First-principles data

* YAlC (space group Cmcm, orthorhombic): anisotropic Eliashberg theory in r2SCAN Tc (anisotropic Eliashberg, r2SCAN) 0.0 K
* Ba3NiO4 (space group R-3, rhombohedral): r2SCAN+U K0 77 GPa
* orthorhombic Gd2TiO5, (110) surface: r2SCAN+U surface energy 1.02 J/m2
* YAlSe3 (space group Pm): r2SCAN+rVV10 average volume per atom 27.8 Å³ per atom
* Ge2Sb2S5 (space group P-3m1, trigonal): r2SCAN+rVV10 K0 29 GPa
* Sc5N4 (space group R-3m, rhombohedral): r2SCAN, Reuss's bound at 300 K r2SCAN Reuss-averaged bulk modulus at 300 K 146.9 GPa
* Er2O2(CN2) (space group P-3m1, trigonal): BSE on r2SCAN X-ray linear dichroism (XLD) at the nitrogen K edge 7.12 Mb, Bethe-Salpeter exciton binding energy Eb of the first N 1s absorption peak 2.0 eV
* CaCd2O3 (space group Immm, orthorhombic): DFT (r2SCAN) net magnetization 0.00 Bohr magnetons per atom